DFT results

Q: What does PBEsol give for ordered Ga0.5Al0.5N (R-3m, rhombohedral) (at 12 GPa)?
A: The relative volume change is -4.313 %.

Task: estimate the PBE result for CuPt-ordered In0.5Ga0.5Sb (R3m, rhombohedral) (at 1.5 GPa).
Answer: relative volume change -3.322 %

Task: estimate the r2SCAN result for Al7NiPt2Ru4 (P4mm, tetragonal) (at 6 GPa).
Answer: relative volume change -2.648 %

Task: estimate the PBEsol result for Co3Ta (R-3m, rhombohedral) (at 5 GPa).
Answer: relative volume change -1.737 %

Q: What does r2SCAN give for rutile NbO2 (at 2 GPa)?
A: The relative volume change is -0.775 %.

Q: What does PBE give for AgCoCu2 (P4/mmm, tetragonal) (at 2.5 GPa)?
A: The relative volume change is -1.829 %.

Q: What does r2SCAN give for ordered HfW0.5Mo1.5N3 (P3m1, trigonal) (at 6 GPa)?
A: The relative volume change is -1.772 %.

Q: What does PBE+D3(BJ) give for AlB2N3 (P-6m2, hexagonal) (at 4 GPa) (remark: doubtful)?
A: The relative volume change is -9.919 %.

Task: estimate the PBE result for Cr2KLaO6 (P4/mmm, tetragonal) (at 8 GPa).
Answer: relative volume change -4.082 %

Q: What does PBE give for ScGaN2 (P4/mmm) (at 12 GPa)?
A: The relative volume change is -5.517 %.

Task: estimate the PBEsol result for aphthitalite (K1.5Na0.5SO4) (at 2.5 GPa).
Answer: relative volume change -5.848 %

Task: estimate the r2SCAN result for N2VZr (R-3m, rhombohedral) (at 2 GPa).
Answer: relative volume change -0.706 %

Q: What does PBE+D3(BJ) give for AsClCu2 (P-6m2, hexagonal) (at 2 GPa)?
A: The relative volume change is -4.675 %.

Q: What does PBEsol give for Bi6NaY (P4/mmm, tetragonal) (at 4.5 GPa)?
A: The relative volume change is -7.005 %.

Q: What does LDA give for Co2Ge6Ni (P-3m1, trigonal) (at 9 GPa)?
A: The relative volume change is -5.275 %.

Task: estimate the PBE+D3(BJ) result for GaAlB2N4 (P-6m2) (at 4 GPa).
Answer: relative volume change -9.332 %

Q: What does PBEsol give for AlCoRuTa (P4mm, tetragonal) (at 6 GPa)?
A: The relative volume change is -2.495 %.

Task: estimate the PBE result for InN4Sc2Y (P4mm, tetragonal) (at 2.5 GPa).
Answer: relative volume change -1.449 %

Task: estimate the PBE+D3(BJ) result for ordered GaSe0.5S0.5 (R3m, rhombohedral) (at 6 GPa).
Answer: relative volume change -11.46 %

Q: What does r2SCAN give for NbTi9 (P-6m2, hexagonal) (at 10 GPa)?
A: The relative volume change is -6.916 %.

Q: What does PBE give for CuSbSe2 (R3m) (at 2 GPa)?
A: The relative volume change is -4.982 %.

Q: What does rev-vdW-DF2 give for Ge2MgO4Sn (I4mm, tetragonal) (at 2 GPa)?
A: The relative volume change is -3.634 %.

Task: estimate the PBEsol result for ordered Ga0.25Al0.75N (P-4m2, tetragonal) (at 15 GPa).
Answer: relative volume change -6.399 %

Q: What does PBEsol give for CoIrRu (P3m1, trigonal) (at 3 GPa)?
A: The relative volume change is -0.948 %.

Q: What does r2SCAN give for C4TaZr5 (P3m1, trigonal) (at 1.5 GPa)?
A: The relative volume change is -1.030 %.

Task: estimate the PBEsol result for ordered KSn0.5Ge0.5Cl3 (P4/mmm, tetragonal) (at 8 GPa).
Answer: relative volume change -17.77 %

Q: What does PBE give for Pt2Al3 (P-3m1) (at 8 GPa)?
A: The relative volume change is -4.582 %.

Task: estimate the PBE result for NbO4Ti (P-4m2, tetragonal) (at 2.5 GPa).
Answer: relative volume change -1.761 %

Q: What does r2SCAN give for GeMgSb2Zn (P-6m2, hexagonal) (at 0.5 GPa)?
A: The relative volume change is -1.196 %.

Q: What does r2SCAN give for K6Se4Zn (P6_3mc, hexagonal) (at 0.5 GPa)?
A: The relative volume change is -2.171 %.

Q: What does PBEsol give for O6PbSrTi2 (I-42m, tetragonal) (at 4 GPa)?
A: The relative volume change is -2.034 %.

Q: What does PBEsol give for BiFeO3 (R3m, rhombohedral) (at 4 GPa)?
A: The relative volume change is -4.761 %.